cubic Zn3Ni2Ti in Fd-3m, No. 227
functional: r²SCAN
mean atomic volume: 13.4 A^3/atom

triclinic MnCuBr6 in P-1, No. 2
functional: r2SCAN+U+rVV10
mean atomic volume: 27.5 A^3/atom

trigonal Pu2H2TeSe in P-3m1, No. 164
functional: r²SCAN
mean atomic volume: 19.2 A^3/atom

monoclinic PdRbTe in C2/m, No. 12
functional: r2SCAN+rVV10
mean atomic volume: 32.3 A^3/atom